First-principles data

rev-vdW-DF2 predicts that an ordered monolayer of the aminosilane C10H16F9NSi (O-H* + R-SiMe2(NMe2) → O-SiMe2R* + HNMe2, R = 1H,1H,2H,2H-perfluorohexyl) on hexagonal 4H-SiC(0001) with one OH per top-layer Si (1-molecule cell, 2.44 molecules/nm²) (remark: this kind of calculation missed its lab check; on the hexagonally stacked one of this polytype's two terraces; such tilts were far too large) has a tilt angle of the tails relative to the surface normal of 36 deg.

rev-vdW-DF2 gives an ordered monolayer of the phosphonic acid C12H24F3O3P (R-PO(OH)2 → RPO3H* + ½ H2, R = 12,12,12-trifluorododecyl) on bare Co(0001) (4.76 molecules per nm², 1 per cell) (remark: this kind of calculation missed its lab check; such tilts were far too large) a tilt angle of the tails relative to the surface normal of 35 deg.